Calculated properties

When the initial uptake of tetrakis(dimethylamido)hafnium after the inhibitor 3-hexyne (100 Pa; a layer with a one-molecule gap in each cell wherever it stays) on bare W(110) vs. AlN(0001) with every outermost Al atom capped, NH2:NH3 = 3:1 (at 10 Pa precursor) is calculated with transition-state theory on optB88-vdW//r2SCAN+rVV10 (no better than guessing on published processes) (remark: r2SCAN+rVV10 missed its lab check on sticking probabilities; first steps on ideal surfaces, not a film's selectivity; this approach missed its lab check on selectivity; uptake on W(110) is rough), the orders of magnitude by which uptake on W(110) is faster than on AlN at 150 °C is -0.7, the orders of magnitude by which uptake on W(110) is faster than on AlN at 250 °C is -1.1 and the orders of magnitude by which uptake on W(110) is faster than on AlN at 350 °C is -1.3.

We ran r2SCAN+rVV10 on perovskite-type SrTiO3 (stress-free, space group Cc, pseudocubic axes a ≤ b ≤ c) (remark: not checked against measurements; functionals disagree on whether it's polar; its symmetry isn't settled; omits the quantum motion that keeps real SrTiO3 non-polar) and found that its mean Ti polar displacement along the a axis is 0.034 angstrom, its mean polar off-centring of titanium along the b axis is 0.033 angstrom and its mean Ti polar displacement along the c axis is 0.033 angstrom.

When a C atom (in C6H14NSi; bonded to 3 H and C; one of 4 alike) of reacted SiH3(NiPr2) (split into C6H14NSi (on O and Ru) and 3 × H (on Ru)) on 0.25 ML O(hcp)/Ru(0001)-(2×2) (at a coverage of 0.99/nm²) is calculated with r2SCAN ΔSCF on r2SCAN+rVV10 geometries (remark: its lab check passed, but had no case like this; other products may be lower; the hole is probably overscreened in this small cell), the Fermi-referenced C 1s XPS binding energy calibrated to a single measured peak is 284.46 eV.

We ran HISS on a Ge_N center in beta-Si3N4 (N site with Si coordination number 3 and average bond distance 1.73 Å, supercell moment 1 μB for charge +2, 0 μB for charge +1) (remark: one charge is never the lowest (negative U); such values missed their lab check) and found that its vertical emission energy for radiative electron capture at charge state +2 is 5.00 eV and its vertical photoionization energy for hole emission from charge state +2 is 1.62 eV.

We ran HSE06 ΔSCF on r2SCAN+rVV10 geometries on a C atom (bonded to 2 H, C and Ga, and to Hf of the surface) of intact adsorbed GaEt3 on hydroxylated (-111) face of monoclinic-phase HfO2 bearing 2.3 terminal and 2.3 bridging OH groups per square nanometer (at a coverage of 0.76/nm²) (remark: its lab check passed, but had no case like this) and found that its C 1s core ionization energy (relative to the vacuum level of the surface with no adsorbate, calibrated using one experimental peak) is 288.32 eV.

When a polar Pca2_1 Hf0.5Zr0.5O2(001) slab between the (110) faces of two molybdenum electrodes shorted together (6 cation layers, ordered cation arrangement, mismatch taken up by straining the bcc Mo, abrupt interfaces, no domain walls, P = 0 taken at cubic fluorite) is calculated with LDA on r2SCAN+rVV10 geometries (remark: the same calculation in r2SCAN+rVV10 missed its lab check; the film is so thin that its interfaces distort its middle; includes any change in the interface's bonding), the switching-induced shift of the electron injection barrier (P away from minus toward the electrode) is 0.14 eV.

We ran r2SCAN on an O atom (bonded to 3 In; 2.27 Å from the defect) at interstitial H (charge +1; as a hydroxyl; nearest metals In at 2.4 Å, In at 2.6 Å, Ga at 2.9 Å, In at 3.0 Å and Ga at 3.1 Å) in amorphous InGaZnO4 (a-InGaZnO4) (remark: such values missed their lab check; a learned potential made the glass) and found that its ¹⁷O C_Q is 4.48 MHz and its quadrupolar asymmetry parameter ηQ is 0.30.

We ran PBEsol on r2SCAN+rVV10 geometries on Yb on the Al site at the 180° domain boundary on the (10-10) plane in wurtzite AlN (IDB*-type inversion domain wall (zigzag), defect in the 0 charge state, areal defect density 1/93 Å⁻², flat-wall migration) (remark: not checked against measurements) and found that its energy barrier for the domain wall to step through the defect in the easier direction is 2.954 eV, its barrier to the wall stepping through the defect in the less favourable direction is 3.068 eV, its overall energy barrier for the domain wall to pass the defect, easier direction is 3.018 eV, its largest overall uphill energy for the domain wall to get past the defect, harder of the two directions is 3.068 eV and its DW migration barrier, defect-free, same wall area is 2.868 eV.

When the gas-phase ion-pair formation e⁻ + Ru(CO)(NH3) → Ru(CO)⁻ + NH3⁺ + e⁻ is calculated with B2GP-PLYP-D3(BJ)//ωB97X-D3(BJ) (remark: not checked against measurements; spin-contaminated), the 0 K thermochemical threshold energy is 10.26 eV.

When tetragonal (P42/nmc) Hf0.5Zr0.5O2 (clamped to the polar phase's (011) plane at +1% biaxial strain, in its own lowest orientation, one quasi-random Hf16Zr16O64 cell) is calculated with r2SCAN+rVV10 (remark: not checked against measurements), the minimum pseudocubic lattice parameter is 5.060 angstrom, the intermediate pseudo-cubic cell parameter is 5.060 angstrom and the largest of the three pseudocubic cell lengths is 5.303 angstrom.

We ran r2SCAN+rVV10 on single Li atom on free-standing monolayer 1H-MoTe2 with one Te of the top layer substituted by O (remark: not checked against measurements) and found that its energy barrier for penetration through the sheet from above, measured from the landing site is 2.78 eV and its bottom-to-top penetration barrier (Eb) from the as-landed adsorbed state is 2.13 eV.

When the gas-phase reaction CuCp → Cu + Cp is calculated with PBE0-D3(BJ), the Cu-C internuclear distance to the outgoing ligand in the undissociated reactant is 2.158 angstrom, the summed Wiberg-Mayer bond order to the departing ligand is 0.66, the net charge on the dissociating ligand in the undissociated reactant from Bader analysis is -0.54 e and the electronic dissociation energy to unrelaxed fragments is 238 kJ/mol.

When brookite TiO2 with 2 Dy for Ti and 1 O vacancy in 8 formula units (lowest arrangement found, stress-free, space group P-1) is calculated with HSE06 on r2SCAN+rVV10 geometries (remark: not checked against measurements; the brookite cell is probably only metastable; the brookite cell is partly reconstructed; the brookite cell's phonons weren't tested; 4f levels left out), the calculated Eg is 4.9 eV.

When InGaZnO4 (R3m) with Sc on 25% of the In sites (3.1×10²¹ cm⁻³) (crystal with Ga and Zn in separate layers, periodic array of neutral dopants, at the undoped r2SCAN lattice, no spin-orbit coupling) is calculated with TASK on r2SCAN geometries (remark: not checked against measurements), the average energy of the resonant Sc d level in the conduction band (VBM = 0) is 5.56 eV, the bottom of the Sc d level in the conduction band, measured from the valence band maximum is 5.06 eV, the top of the Sc d states in the conduction band, measured from the valence band maximum is 6.37 eV, the degree of filling of the Sc d-derived band lying in the conduction band is 0.0 % and the weight on the Sc site of the Sc d level in the CB is 77 %.

When an O atom (bonded to H, and to 2 Ir of the surface) of intact adsorbed OH on clean (111) surface of iridium (at a coverage of 0.98/nm²) is calculated with r2SCAN on r2SCAN+rVV10 geometries, the atoms-in-molecules (AIM) charge on O in the ground state is -1.01 e, the Bader atomic charge q(O) in the core-hole final state, hole charge counted is -0.83 e and the adsorbate's uptake of Bader electrons in response to core ionisation (overstates the charge transfer) is 0.60.

We ran ωB97M-V/SMD//B3LYP-D4 with 12 explicit outer waters on C7H7N2⁺ = C7H6N2 + H⁺ in aqueous solution (ligand, in any protonation state: benzimidazole) (remark: the method's mean absolute error on like measurements is 1.1 log units) and found that its −log₁₀ Ka (T = 25 °C) is 5.1 and its standard-state reaction Gibbs free energy (25 °C) is 29.3 kJ/mol.